Computed values

Eu5Zn2Ga7 (space group Cmcm) was studied in PBE+U, where its formation energy equals -0.46 eV per atom. CsSnBr2I (space group Amm2) was studied in PBEsol, where its formation energy equals -1.28 eV per atom. Within MACE-MPA-0 (machine-learned potential), ordered NiP0.5As0.5 (space group Amm2) (Amm2 site ordering, fraction of unlike pairs = 39%) is found to have a formation energy of -0.34 eV per atom. SnGe2SiO8 (space group C2/m) was studied in PBEsol, where its formation energy equals -1.99 eV per atom. Within MACE-MPA-0 (machine-learned potential), NbTi3O8 (space group C222) is found to have a formation energy of -3.06 eV per atom. LuNi2Si2 (space group I4/mmm) was studied in r2SCAN, where its formation energy equals -0.85 eV per atom. AlB5N6 (space group R32) was studied in PET-MAD-S 1.6 (machine-learned potential) (remark: doubtful: it includes the strain energy of another functional's geometry), where its formation energy equals -1.21 eV per atom. Within WC, NaAgAs (space group P63/mmc) (remark: doubtful: it includes the strain energy of another functional's geometry) is found to have a formation energy of -0.14 eV per atom.